We ran vdW-DF-cx on Al₆AuCa (P4/mmm) and found that its formation energy per atom is -0.3 eV atom⁻¹.